Within HSE06, a neutral oxygen-site vacancy (2-fold site) in HfPbO3 [Ima2] (30-atom supercell, referenced to the pure elements) (remark: doubtful: it includes the strain energy of another functional's geometry) is found to have a defect formation energy of 5.3 eV.
Within PBEsol, neutral antisite molybdenum on the rhodium sublattice (site 2 of 3) in Rh5IrMo2 [Amm2] (32-atom supercell, referenced to the pure elements) is found to have a defect formation energy of 0.2 eV.
Neutral antisite iridium on the indium sublattice in InIr2Sr2Si [P4mm] (24-atom supercell, referenced to the pure elements) was studied in HSE06 (remark: doubtful: it includes the strain energy of another functional's geometry), where its defect formation energy equals 1.4 eV.
A neutral nitrogen-site vacancy (next to 3 V and 3 Zr) in V2Zr2HfN5 [R-3m] (40-atom supercell, referenced to the pure elements) was studied in PET-OMat-S (machine-learned potential), where its defect formation energy equals 2.6 eV.
Within r2SCAN, a neutral As-on-Se antisite (site 1 of 2) in Y4SbAsSe2 [P2/m] (32-atom cell, from the pure elements) is found to have a defect formation energy of 0.4 eV.
Within MS-PBEl, neutral antisite tungsten on the aluminum sublattice (site 1 of 2) in AlWN2 [P3m1] (32-atom supercell, referenced to the pure elements) (remark: doubtful: it includes the strain energy of another functional's geometry) is found to have a defect formation energy of 2.9 eV.
A neutral tungsten-site vacancy (site 2 of 3) in W3TaS2Se6 [Pmm2] (24-atom supercell, referenced to the pure elements) was studied in HSE06 (remark: doubtful: it includes the strain energy of another functional's geometry), where its defect formation energy equals 4.8 eV.
A neutral Al vacancy (site 4 of 6) in RuCoCu2Al6 [P3m1] (40-atom cell, from the pure elements) was studied in PBEsol, where its defect formation energy equals 3.1 eV.